[DFT-PBEsol] Ni3Al [Pm-3m], L12 structure, in shear on (111) along [11-2], other stresses relaxed (remark: past the first instability in PBEsol): lowest phonon frequency on a small supercell's q-grid at shear strain γ = 14% (zone-center acoustic modes omitted, negative for an unstable mode) = -0.80 THz
[DFT-r2SCAN] amorphous InZnO_x (In/Zn = 1/3), O atom (bonded to 2 In and 2 Zn; 3.21 Å from the defect) at an O vacancy holding one H (charge -1; as H on metal; the missing O was bonded to 1 In and 3 Zn; nearest metals Zn at 1.9 Å, Zn at 2.1 Å, Zn at 2.1 Å, In at 2.2 Å and Zn at 3.1 Å) (remark: not checked against measurements; a learned potential made the glass; it may ionize in a larger cell; metals trap two of the electrons, and in HSE06 such forms are almost never as stable as charge +1; without the cell's charged background, about 0.2 eV higher per unit of positive charge; with the core hole its sign may differ): initial-state contribution to the O 1s binding energy shift from the average over O atoms in the defect-free film = -0.13 eV, ΔE_B(O 1s, initial state) with respect to the same site in the defect-free cell = 0.01 eV
[HSE06 on r²SCAN+rVV10 geometries] Hf₀.₅Zr₀.₅O₂ in the monoclinic P21/c phase with cation-site fractions of 6.25% La and 6.25% Gd and a compensating O-site vacancy fraction of 3.12%, zero external stress, random alloy modelled by one Hf₁₄Zr₁₄La₂Gd₂O₆₂ SQS (remark: not checked against measurements): energy relative to the polar o-phase (Pca2_1) = -23.6 meV per formula unit
[rev-vdW-DF2//r²SCAN+rVV10] hydroxylated β-Ga₂O₃ substrate, (010) face, OH site density 5.8 nm^-2 (terminal) and 5.8 nm^-2 (bridging), reaction O-ZnMe* + H2O → O-Zn(OH)* + CH4 (co-reactant's ligand exchange; following O-H* + ZnMe2 → O-ZnMe* + CH4; the grafted Zn is bonded to one O and two OH of the surface), slab model with a 1.37 nm² lateral cell (remark: r2SCAN+rVV10 missed its lab check on barriers): E_a from the adsorbed state = 1.14 eV, transition-state energy relative to the separated reactants = 0.40 eV, E_a,rev (from adsorbed products) = 0.54 eV
[ωB97X-D3(BJ)] gaseous NbH(SiH3)2Cp2: dipole moment = 4.44 D
[r²SCAN+rVV10] initially bare tetragonal SrTiO3(001), SrO-ended, after replacing 5.0 O per nm² by S, periodic surface cell, 1.21 nm² in area: E_VBM − E_vac for the upper half of the slab = -5.86 eV, conduction band edge of the slab's upper half on the absolute (vacuum) scale = -4.26 eV
[LC-ωPBE-D3(BJ)/SMD//B3LYP-D4] the aqueous cleavage of the Si-N bond of Si(NH2)3-NH2 (a cluster model of silicon nitride) by HF, no further explicit waters, etchant at 1 mol/L, associative path (remark: this method missed its lab check; ωB97M-V's Si-N barriers are far below those from measured etch rates): Δ‡G at 25 °C (greatest increase from the reactants or any preceding local minimum) = 37.1 kJ/mol, log10(k_Eyring/s⁻¹) per bond at 25 °C with 1 mol/L etchant = 6.3
[DFT-r2SCAN] amorphous InGaO_x (In/Ga = 1/2), O atom (bonded to 1 In and 2 Ga; 3.81 Å from the defect) at interstitial H (charge +1; as a hydroxyl; nearest metals Ga at 2.4 Å, Ga at 2.5 Å, In at 2.6 Å, Ga at 2.9 Å and In at 3.3 Å) (remark: such values missed their lab check; a learned potential made the glass; includes a lasting rearrangement of the glass): ¹⁷O quadrupole coupling C_Q (eQV_zz/h) = -5.99 MHz, electric field gradient asymmetry parameter = 0.41
[BEEF-vdW on rev-vdW-DF2 geometries] bare Re(0001), ordered monolayer of the carboxylic acid C11H5F17O2 (R-COOH → RCOO* + ½ H2, R = 1H,1H,2H,2H-perfluorodecyl) (remark: this kind of calculation missed its lab check): coverage Γ of lowest E per molecule (tested at 2.54, 3.05 and 3.81) = 3.05 molecules/nm²
[ωB97M-V/SMD//B3LYP-D4 with no outer waters] aqueous [Sr(C₄H₄O₆)(H₂O)₆] complex, dodecahedral, singlet, ligand bound by 2 carboxyl O, protonated at alcohol O ×2; ligand, in any protonation state: L-tartrate: Sr–ligand Wiberg bond order (carboxyl O donor) = 0.06, lowest Sr–H2O bond order (Wiberg) = 0.04, max. WBI(Sr–OH2) = 0.05
[r²SCAN on HSE06 geometries] MgO [Fm3̄m, No. 225], Ti(Mg) defect, charge +1, spin 1/2, about D4h symmetry, nucleus: O with 1 Ti at 2.01 Å and 5 Mg at 2.14 to 2.21 Å, 2.01 Å from the atom with the most spin, mean of 2 alike: ¹⁷O nuclear quadrupole coupling e²Qq/h = -0.16 MHz, site spin magnetisation (Voronoi-cell integration) = -0.009 electrons
[LAK on r²SCAN geometries] amorphous phase of In-Ga-Zn-O with 10:1:1 cation stoichiometry, In atom (bonded to 5 O at 2.08 to 2.24 Å), pristine, quenched model 5 (remark: such values missed their lab check, which had only other elements; a learned potential made the glass): ¹¹⁵In NQCC (C_Q) = 200 MHz
[DFT-PBEsol] polar orthorhombic (Pca21) ZrO2 with Ba on 3.12% of the cation sites and W on 3.12% of the cation sites, stress-free, one quasi-random Zr30BaWO64 cell: one third of the trace of the static dielectric tensor at fixed strain = 28.9, low-frequency dielectric constant along [100], the long axis, at constant strain = 24.3, clamped static relative permittivity along b = 32.2, static relative permittivity ε_r along the polar c-axis at constant strain = 30.3
[r²SCAN on r²SCAN+rVV10 geometries] low-cristobalite SiO₂ (101) facet terminated by single silanols at 4.9/nm², C atom (in a molecule with no bond to the surface; bonded to H and 2 C; one of 2 alike) of intact adsorbed Ni(acac)2, at a coverage of 0.61/nm²: ground-state QTAIM charge of C = 0.13 e, Bader charge of C with the core hole (hole charge included) = -1.26 e, extra electrons in the adsorbate's Bader volumes with the core hole relative to the ground state (overestimate of charge transfer) = 0.08, highest minus lowest initial-state C 1s core-level shift (CLS) among like atoms = 0.27 eV
[HSE06 ΔSCF on r²SCAN+rVV10 geometries] a-InGaZnO₄ functionalized with OH at 6.9 groups/nm², N atom (in C8H23N2Si; bonded to 2 C and Si, and to Ga of the surface) of reacted SiH2(NEt2)2 (turned into C8H23N2Si (with H from the slab, on Ga and O)), at a coverage of 0.43/nm² (remark: its lab check passed, but had no case like this; one small patch, and a learned potential made the glass; the surface is metastable, as it has a lower form; other products may be lower): BE(N 1s) relative to E_vac of the surface prior to adsorption (single-line experimental calibration) = 403.80 eV
[r²SCAN+rVV10//rev-vdW-DF2] SiH₃N(CH₃)₂ adsorbate on a tetragonal MoSi₂(112) slab with Si termination and a pre-existing Br adlayer of 6.5 atoms nm⁻², slab area 1.24 × 10⁻¹⁴ cm² per cell (remark: the same calculation in rev-vdW-DF2 missed its lab check on clean surfaces; the surface itself rearranges; the layer rearranges into a higher form than its reference, and a lower one may exist; the layer has a lower arrangement that the search missed): adsorption energy, with more negative values meaning stronger binding = -0.61 eV, change in E_ads with respect to the pristine surface (positive = less strongly bound) = 0.77 eV
[PBEsol on HSE06 geometries] α-Al₂O₃, C(O)-Mg(Al) pair, charge -1, spin 1, about C1 symmetry, nucleus: O with 3 Al at 1.81 to 1.99 Å and 1 Mg at 2.08 Å, 2.65 Å from the atom with the most spin: a_iso(¹⁷O) = -14.2 MHz, uniaxial hyperfine constant b of the oxygen-17 nucleus (A∥ = a + 2b) = -5.33 MHz, ¹⁷O nuclear quadrupole coupling e²Qq/h = 2.41 MHz, site spin magnetisation (Voronoi-cell integration) = 0.065 electrons
[HSE06-D3(BJ)//r²SCAN+rVV10] F-terminated bixbyite In₂O₃(111) (3.4 F nm⁻²), reaction In* + en(g) → In(en)* (en = ethylenediamine) at a top In atom (originally bonded to 3 O and 3 F), periodic surface cell, 1.78 nm² in area (remark: not checked against measurements): ΔE_uptake of the ligand = -1.61 eV
[optB86b-vdW on r²SCAN geometries] Nb₂N [P3̄1m, No. 162], Pd(N) defect, lowest of the nonequivalent sites, elemental-reference or zero-vacancy-energy bounds for the rich limits, equilibrium with other compounds disregarded (remark: not checked against measurements): solution energy of Pd under Nb-rich conditions, relative to bulk Pd = 4.14 eV, solution energy of Pd under N-rich conditions, relative to bulk Pd = 7.29 eV
[ωB97X-D3(BJ)] exit-channel complex of the protolysis Pt(CH₂CHCH₂)₂(g) + HBr(g) → Pt(CH₂CHCH₂)Br(g) + CH₃CHCH₂(g), total electron spin 0: length of the Pt–C bond that is cleaved in the reaction = 2.18 Å, Pt–C Mayer BO (bond cleaved in the reaction) = 1.06, length of the H–Br bond that is cleaved in the reaction = 4.11 Å, H–Br Mayer BO (bond cleaved in the reaction) = 0.00, distance between the Pt and Br atoms that become bonded in the reaction = 2.46 Å, MBO(Pt–Br) for the bond formed during the reaction = 0.72
[DFT-r2SCAN] zincblende GaAs, Be(Ga)-S(As) pair, net charge 0 e (remark: such values missed their lab check; one k-point can split like atoms by about 0.3 eV): initial-state E_B(defective) − E_B(pristine) for As 3d, averaged over 3 atoms 2.9 Å from the defect center = -0.27 eV, initial-state E_B(defective) − E_B(pristine) for As 3d, averaged over 2 atoms 5.0 Å from the defect center = 0.10 eV
[r²SCAN+rVV10] Cs adatom on a free-standing 1H-MoTe₂ monolayer containing a single top-layer Te vacancy, adsorption geometry, approach from the underside (remark: this method missed its lab check): atom height above the monolayer mid-plane = -3.59 Å
[DFT-r2SCAN] near-interfacial V_N (Cl added) in Si₂N₂O/Si(001), 0.2 Å from interface 1 on the Si side (remark: one site in one model; the defect moves or rebonds away from this site; not checked against measurements): binding energy with respect to atomic Cl (positive = exothermic binding), q = +1 → +1 = 2.12 eV, binding energy E_b with respect to a free Cl atom (E_F at the Si VBM, E_b > 0 if bound) = 2.12 eV
[DFT-r2SCAN] IrAl [Pm-3m], free-standing 5.08 nm thick (110) film, 24 atomic layers, 300 K, current along [001] (remark: not checked against measurements): width-normalised Sharvin conductance G_Sh/W = 24.6 G₀/nm, area-specific ballistic conductance G_bal/A = 0.376 ×10¹⁵ S/m², conductance per unit cross section relative to bulk in the ballistic limit = 1.17, conductivity normalised by its bulk value at the same constant τ = 0.938